Calculated properties

r2SCAN on r2SCAN+rVV10 geometries gives a vacuum-separated HfO2 (001) slab containing 6 cation planes and constructed from the non-centrosymmetric orthorhombic structure (space group Pca2_1) (polar axis c, with 3 H2O taken up on each face per 26 Å² cell, faces named by its polarization as cut) (remark: not checked against measurements) a relative energy of the parent bulk polymorph, referenced to bulk monoclinic P21/c of 61.7 meV per cation.